Calculated properties

Fe₅Pt₄Pd (space group Pmmm, No. 47)
functional: MACE-MPA-0 (machine-learned potential)
heat of formation: -0.2 eV/atom

C₂N₄O₄Te₃ (space group C2/c, No. 15)
functional: r2SCAN+D3(BJ)
heat of formation: 0.4 eV/atom

Mg₂SiGeP₂As₂ (space group P1, No. 1), P1 order with 50% unlike pairs
functional: HSE
heat of formation: -0.4 eV/atom

C₉Si₇ (space group P3m1, No. 156)
functional: r²SCAN
heat of formation: 0.5 eV/atom

Pt₂Sn₃ (space group P2₁/m, No. 11)
functional: MS-PBEl
remark: doubtful: it includes the strain energy of another functional's geometry
heat of formation: -0.5 eV/atom

La₃Cu (space group Imm2, No. 44)
functional: TM
remark: doubtful: it includes the strain energy of another functional's geometry
heat of formation: 0.0 eV/atom

HfPbSi₂O₈ (space group P3, No. 143)
functional: r²SCAN
heat of formation: -2.5 eV/atom

CaGeTe₂ (space group P4/mmm, No. 123)
functional: r²SCAN
heat of formation: -0.9 eV/atom

Mn₄BC (space group P4/mbm, No. 127)
functional: PET-OMat-S (machine-learned potential)
heat of formation: -0.2 eV/atom

CuPTe₃ (space group P4₂/mnm, No. 136)
functional: GGA-PBEsol
heat of formation: 0.1 eV/atom

HfZrSeO5 (space group Pm)
functional: MACE-MPA-0 (machine-learned potential)
remark: doubtful: it includes the strain energy of another functional's geometry
heat of formation: -2.4 eV/atom

La2Ni3 (space group P-3m1)
functional: r²SCAN
heat of formation: -0.2 eV/atom

Cs2AlInC4O12 (space group P-1)
functional: SevenNet-0 (machine-learned potential)
heat of formation: -1.8 eV/atom

PtCo₂GeSi₂ (space group Amm2, No. 38)
functional: GGA-PBEsol
heat of formation: -0.4 eV/atom

Zn2OSe (space group P4/nmm)
functional: GGA-PBEsol
heat of formation: -0.8 eV/atom

Sn₄SbAs₂ (space group P1, No. 1)
functional: PET-OMat-S (machine-learned potential)
remark: doubtful: it relaxed to a cell whose proportions differ from the given one's by over 8%
heat of formation: 0.0 eV/atom